First-principles data

According to PBEsol + Landauer transport, the Σ5 (310)[001] symmetric tilt grain boundary in CsCl-type IrAl (remark: the same calculation in r2SCAN missed its lab check on pure metals' clean boundaries) has an areal resistance of 4.90 fΩ m², an average electron reflection coefficient of 62.1 % and a Landauer conductance per unit area of 0.1266 ×10¹⁵ S/m².

According to LAK on r2SCAN geometries, an O atom (bonded to 3 Ga; to 2 Ga and 1 Zn without the defect; 3.89 Å from the defect) at interstitial H (charge +1; as a hydroxyl; nearest metals Zn at 2.4 Å, Zn at 2.4 Å, Ga at 2.7 Å, In at 2.9 Å and Zn at 3.4 Å) in low-density a-InGaZnO4 model with ρ = 4.75 g·cm⁻³ (remark: such values missed their lab check; a learned potential made the glass; the sign means little, as η is near 1) has an electric quadrupole coupling constant C_Q of the O-17 nucleus of -4.81 MHz.

At the HSE06 on r2SCAN+rVV10 geometries level, gadolinium and tantalum co-doped HfO2, monoclinic P21/c polymorph, 6.25% and 6.25% of cation sites respectively (0 GPa, Hf28Gd2Ta2O64 quasirandom supercell, single configuration) (remark: not checked against measurements) shows a relative energy with respect to the ferroelectric Pca2_1 phase of -58.7 meV per formula unit.

According to RPBE//rev-vdW-DF2, the reaction H2* → 2 H* on Al/Sc-terminated Al3Sc(111) precovered with 13.8 N per nm² (slab area 1.16 × 10⁻¹⁴ cm² per cell) (remark: not checked against measurements; the surface itself rearranges; the layer rearranges into a lower form than its reference; the layer is metastable) has a reaction energy with each species adsorbed separately of -1.21 eV.

According to r²SCAN, O substituting for C (O_C) in 4H-CSi (space group P63mc, No. 186) (energetically preferred configuration in each charge state) (remark: not checked against measurements) has a relaxation volume at charge +2, Fermi level at the top of the valence band of -1.2 Å^3, a charge-state +2 relaxation volume, Fermi level pinned to the conduction band edge of -0.5 Å^3, a dΔE_f/dε for (001) in-plane biaxial strain (positive in tension), q = +2, εF = 0 at the VBM of -43 meV/% and a linear coefficient of E_f(ε) for uniaxial stress in the [100] direction, ε > 0 in tension, charge state +2, εF at the VBM of -17 meV/%.

According to r²SCAN, a random hcp Ru0.667Ir0.333 alloy has a unit cell parameter a of 2.718 Å, a lattice constant c of 4.293 Å, a mean Ir-Ir bond distance of 2.701 Å, an average Ir-Ru nearest-neighbor distance of 2.693 Å and a mean Ru-Ru bond distance of 2.681 Å.

At the B2GP-PLYP-D3(BJ)//ωB97X-D3(BJ) level, I⁺ fragment ion production via e⁻ + IrI2 → IrI + I⁺ + 2e⁻ in the gas phase (remark: not checked against measurements; includes a large, rough spin-orbit shift) shows a thermodynamic threshold energy at 0 K of 13.07 eV.

According to r2SCAN ΔSCF on r2SCAN+rVV10 geometries, a C atom (in C11H13Hf; bonded to H, 2 C and Hf; one of 10 alike) of reacted HfCp2Me2 (split into C11H13Hf (on O) and CH3 (on Ru)) on Ru(0001), with a quarter layer of O in hcp hollows (2×2) (coverage 0.99 per nm²) (remark: its lab check passed, but had no case like this; other products may be lower) has a binding energy of the C 1s photoemission line (zero at the Fermi level, calibrated using one measured line) of 284.72 eV.